- Zn at the Σ11 (113)[11̄0] STGB of Cu (fcc), solute coverage 1.18 atoms/nm²: RPBE (remark: the same calculation in r2SCAN missed its lab check) segregation energy from its most stable site in bulk Cu (negative if bound) (most stable site) -0.07 eV